- Au4AgCu in Cmmm, orthorhombic: DFT (r2SCAN) C_abs/V of a small sphere in water (400–700 nm) 31 μm²/μm³, C_abs/V of a small sphere in water (700–1350 nm) 1.3 μm²/μm³
- Au8Ag2Si in Imm2, orthorhombic: DFT (r2SCAN) C_abs/V of a small sphere in water (400–700 nm) 24 μm²/μm³, C_abs/V of a small sphere in water (700–1350 nm) 2.6 μm²/μm³
- YMgIn in P63/mmc: DFT (r2SCAN) C_abs/V of a small sphere in water (400–700 nm) 12 μm²/μm³, C_abs/V of a small sphere in water (700–1350 nm) 3.6 μm²/μm³
- SrCa2Cu in Cmcm: DFT (r2SCAN) C_abs/V of a small sphere in water (400–700 nm) 63 μm²/μm³, C_abs/V of a small sphere in water (700–1350 nm) 6.2 μm²/μm³